- Bi12FeO20 (I222): HSE06 theoretical minimum direct band gap 1.90 eV, theoretical band-gap energy (incl. SOC) 1.82 eV
- La8PdGa2 (C2/m): r²SCAN C44 24.6 GPa, C55 9.9 GPa, C66 20.7 GPa, C15 1.4 GPa, C25 -2.7 GPa, C35 -4.7 GPa
- Nb5Cu (P4/mmm): r²SCAN formation energy from the elements 0.04 eV per atom
- Ca3InSn3 (C2/m): r²SCAN volume per atom 29.4 Å³ per atom
- Sc8CN3 (R-3m): r²SCAN average partial charge on scandium by Bader partitioning 1.40 e, average partial charge on carbon by Bader partitioning -2.39 e, average partial charge on nitrogen by Bader partitioning -2.06 e
- Rh3Zn2Ga (Cmmm): r²SCAN real dielectric function ε1(633 nm) 0.76, imaginary part of the dielectric function at 633 nm 14
- Bi2FeSnO6 (P21/c): r²SCAN+U shifted to the HSE06 gap threshold energy for direct absorption of 1 per micrometer 3.30 eV, theoretical E_onset − Eg 0.37 eV, threshold energy for direct absorption of 10 per micrometer 3.97 eV, optical absorption coefficient for vertical transitions at a wavelength of 589 nm 0.00 per μm, ideal solar cell efficiency for a 0.5 μm thick absorber with direct absorption only 2.1 %
- Zr3RhPtAuZn3 (P-6): r²SCAN DOS at the Fermi level (SOC included) 0.51 per eV per atom
- ZnCoTi(PO4)3 (R3c): r²SCAN+U modulus of rigidity 52.4 GPa, Young's modulus of elasticity 140 GPa, Poisson's ratio 0.34, ρ 3.53 g/cm^3, modulus of hydrostatic compression 146 GPa, universal anisotropic index 0.64
- Li8CdGa2 (R-3m): r²SCAN ρλ figure of merit along the worst transport axis 13.2 ×10⁻¹⁶ Ω m²
- KAg2 (P63/mmc): r²SCAN σ_abs/V for a small spherical nanoparticle in water at λ = 400–700 nm 39 μm²/μm³, σ_abs/V for a small spherical nanoparticle in water at λ = 700–1350 nm 9.8 μm²/μm³
- zinc-blende CoO (F-43m): GW (G0W0@r²SCAN) theoretical electronic band gap 1.07 eV
- Ti5Sn3 (P63/mcm): r²SCAN electric field gradient (EFG) Vzz at tin nuclei 11.3 ×10²¹ V/m², η of the EFG at Sn 0.88
- Sc3Mo (Pnma): r²SCAN volume per atom 22.1 Å³ per atom
- Ti4Ru5Ge (P4/mmm), 99Ru Mössbauer spectrum: r²SCAN mean isomer shift δ with respect to metallic ruthenium -0.12 mm/s
- C15H16N4O2 (Cc): HSE06 theoretical minimum direct band gap 4.61 eV, theoretical band-gap energy (incl. SOC) 4.58 eV
- Ta3VMoSe10 (R3m): r²SCAN+rVV10 Drude plasma energy ħΩ_p 1.78 eV, rms electron group velocity at EF 2.88 ×10⁵ m/s, ρ0λ product 47.0 ×10⁻¹⁶ Ω m², smallest principal plasma frequency 0.23 eV, maximum plasma energy ħω_p 2.18 eV, figure of merit ρλ along the optimal transport axis 31.7 ×10⁻¹⁶ Ω m²
- Ga2S3 (C2/m): r²SCAN + spin-orbit coupling spin-orbit-induced spin splitting in the valence band 0.00 meV, valence-band spin-splitting coefficient α 0.00 eV Å, CB spin splitting 0.00 meV, k-linear conduction-band spin-splitting coefficient 0.00 eV Å
- C8H4N8Tl2 (C2/c): r²SCAN+rVV10 modulus of rigidity 6.0 GPa, Young's modulus of elasticity 16.6 GPa, Poisson's ratio 0.37, ρ 3.91 g/cm^3, modulus of hydrostatic compression 17.2 GPa, universal anisotropic index 3.4
- Ge2ON2 (Cmc21): r²SCAN modulus of rigidity 65.7 GPa, Young's modulus of elasticity 157 GPa, Poisson's ratio 0.19, ρ 4.55 g/cm^3, modulus of hydrostatic compression 84.3 GPa, universal anisotropic index 0.97
- TbDyS2Cl2 (Pmm2): r²SCAN+rVV10 me*[100] 0.49 mₑ, electron mass parallel to the c-axis 0.77 mₑ, electron effective mass along b 1.8 mₑ
- Er2O2(CN2) (P-3m1): HSE06 (remark: 4f levels left out) theoretical electronic band gap 5.24 eV
- Mg2Pd5As2 (P4/mmm): r²SCAN modulus of rigidity 12.3 GPa, Young's modulus of elasticity 35.6 GPa, Poisson's ratio 0.45, ρ 8.11 g/cm^3, modulus of hydrostatic compression 102 GPa, universal anisotropic index 5.9
- TiV6W5 (Immm): r²SCAN volume per atom 14.5 Å³ per atom